DFT results

compound; symmetry; case; method; result
LiAgAlBS4; I-4; P substituting for S (PS); the study of a defect (r2SCAN, against HSE06's band edges); energy of formation of the defect with the Fermi energy at the gap centre, in the growth limit that favours it 1.93 eV
KF·4H2O; P21/c; neutral missing K atom (VK), K-rich; r2SCAN+rVV10; E_f 6.1 eV
MgSiN2; R-3m; -; DFT (r2SCAN); ΔH_f -1.1 eV atom⁻¹
Ag2CoGeO4; Pc; -; r2SCAN+U; incompressibility 98 GPa
Zn2GeO4; P4122; -; r2SCAN+rVV10, averaged at 300 K; average hole effective mass 2.17 m_0
Sr2AgAsTe; P63/mmc; -; r2SCAN+rVV10; net magnetic moment μ 0.0 μB/atom
Ta4SiTe4; P4/m; no spin; r2SCAN+rVV10; "density 7.90 g/cm^3; atomization energy per atom 5.91 eV atom⁻¹; electronic density of states at the Fermi level N(E_F) 0.094 per eV per atom"
BaMn3O6; C2/m; -; DFT (r2SCAN); incompressibility 140 GPa
(0001)-oriented Hf5Be2C4 surface; P63/mmc; -; DFT (r2SCAN); E_surf 2.1 J m⁻²
(101)-oriented CuMgHgAlTe4 surface; I-4; -; DFT (r2SCAN); E_surf 0.3 J m⁻²
KAgMgSnO4; P21/c; -; r2SCAN+rVV10; ΔH_f -1.9 eV atom⁻¹
NdNiIn; P-62m; -; DFT (r2SCAN); incompressibility 84 GPa
FeCo5Ge2; P4/mmm; -; DFT (r2SCAN); "density 9.04 g/cm^3; formation energy ΔE_cp relative to the most competing phases 15 meV per atom; atomization energy per atom 4.62 eV atom⁻¹; electronic density of states at the Fermi level N(E_F) 0.38 per eV per atom"
(110)-oriented Ti2CuAuSi2 surface; Pmn21; -; DFT (r2SCAN); vacuum work function 4.3 eV
TiWCo2Ge2; I-42d; -; DFT (r2SCAN); V/N 15 A^3/atom
La3AgSnS7; P63; (0001) surface; DFT (r2SCAN); E_surf 0.7 J m⁻²
(2-1-13)-oriented Ta8C6N3 surface; P-31m; -; DFT (r2SCAN); E_surf 1.7 J m⁻²
CaSO3; P63; -; DFT (r2SCAN); V/N 14 A^3/atom
Hf3Ti5Al; P-62c; -; DFT (r2SCAN); "shear elastic modulus 62 GPa; Young's modulus 157 GPa"
Hf3Be5Tl; R-3m; -; r2SCAN+rVV10; calculated E_gap 0.0 eV
Hf2Mo3C5; P63/mmc; -; DFT (r2SCAN); ΔH_f -0.5 eV atom⁻¹
(10-10)-oriented 2H-BaNiO3 surface; -; slab: large; the study of adsorption in HSE06 (starting from r2SCAN's structures); HSE06 adsorption energy of OH 1.85 eV
(111)-oriented TaW3 surface; Fm-3m; -; DFT (r2SCAN); E_surf 3.8 J m⁻²
Rh4CuZn5; P4/m; -; DFT (r2SCAN); ΔH_f -0.4 eV atom⁻¹